Calculated properties

[DFT-PBEsol] InAgSO in P2/m, No. 10: mean bond length at the O site for 4-fold coordination = 2.323 Å, mean bond length at the S site for 4-fold coordination = 2.560 Å